{"compound": "OH-terminated amorphous SiO2 (4.1 OH nm⁻²)", "system": "reaction O-H* + HfCl4 → O-HfCl3* + HCl at a full inhibitor layer of methanesulfonic acid (bound by MeSO3H + OH* → CH3SO3* + H2O; 3.4 per nm²), less one molecule per cell,, at a gas pressure of 10 Pa, in a 1.45 nm² simulation cell", "method": "transition-state theory on ωB97M-V//r2SCAN+rVV10", "remark": "not checked against measurements; one patch of a glass that a learned potential made; the slab has a lower form; with estimated vibrations", "log10 of the net rate per site in s⁻¹, ignoring competing reactions (150 °C)": 1.8, "log10 of the net rate per site in s⁻¹, ignoring competing reactions (250 °C)": 3.4, "log10 of the net rate per site in s⁻¹, ignoring competing reactions (350 °C)": 2.9}
{"compound": "amorphous Si3N4 surface with 4.3 NH2 nm⁻² and 4.3 NH nm⁻²", "system": "reaction [C5H7O2]* + Hf(OiPr)4 → OiPr* + [C5H7O2]Hf(OiPr)3 (Hf(OiPr)4 = tetraisopropoxohafnium) at a full inhibitor layer of acetylacetone (enol) (bound by Hacac + NH2* → C5H7O2* + NH3; 3.4 per nm²), less one molecule per cell,, at a gas pressure of 10 Pa, in a 1.16 nm² simulation cell", "method": "transition-state theory on optB88-vdW//r2SCAN+rVV10", "remark": "not checked against measurements; crowded by its periodic images; its edge-sharing tetrahedra may be unusually reactive; one patch of a glass that a learned potential made; the slab has a lower form; with estimated vibrations", "log10 of the net rate per site in s⁻¹, ignoring competing reactions (150 °C)": -22.0, "log10 of the net rate per site in s⁻¹, ignoring competing reactions (250 °C)": -19.0, "log10 of the net rate per site in s⁻¹, ignoring competing reactions (350 °C)": -16.9}
{"compound": "clean ruthenium (0001) surface", "system": "reaction C5H7O2* + NH3 → Hacac + NH2* at a full inhibitor layer of acetylacetone (enol) (bound by Hacac → C5H7O2* + ½ H2; 2.5 per nm²), at a gas pressure of 10 Pa, in a 1.57 nm² simulation cell", "method": "transition-state theory on rev-vdW-DF2//r2SCAN+rVV10", "remark": "r2SCAN+rVV10 missed its lab check on layers' densities and losses; a higher saddle may lie on the way; the loss may only thin the layer", "log10 of the net rate per site in s⁻¹, ignoring competing reactions (150 °C)": -6.9, "log10 of the net rate per site in s⁻¹, ignoring competing reactions (250 °C)": -5.4, "log10 of the net rate per site in s⁻¹, ignoring competing reactions (350 °C)": -4.4, "log10 of the net rate per site in s⁻¹, ignoring competing reactions (450 °C)": -3.6}